Computed values

rutile TiO2 with 2 Al for Ti and 1 O vacancy in 16 formula units, lowest arrangement found, (110) film at +2% biaxial strain, space group Cm, the ideal rutile cell's axes a ≤ b; PBEsol on r²SCAN+rVV10 geometries (remark: not checked against measurements; the rutile cell can't hold a distortion that may lower it; for one orientation of the dopants); average BEC of Al along a 3.96 e; mean Al BEC along b 3.96 e; mean cc component of the Born effective charge tensor of Al 3.56 e; average BEC of Ti along a 5.42 e; mean Ti BEC along b 5.42 e; mean cc component of the Born effective charge tensor of Ti 6.76 e